{"formula": "Al(CH₃CH(CH₂)CH₃)2Cl adsorbed at the Al termination of D0₂₃ ZrAl₃(110)", "xc": "rev-vdW-DF2", "remark": "some starts fell apart, so it may be short-lived", "r(Al–Cl) within the adsorbate [angstrom]": 2.42}